Computed values

compound & space group & theory & result \\
\hline
GaInO2 & P2_1/m, No. 11 & DFT (r2SCAN) & ρ 6.41 g cm⁻³; energy relative to competing phases 29 meV atom⁻¹; cohesive energy (E_coh) 4.39 eV/atom; DOS at the Fermi level 0.09 per eV per atom \\
MgBi2PbO8 & P-1, No. 2 & hybrid DFT (HSE06) & theoretical energy gap 1.02 eV \\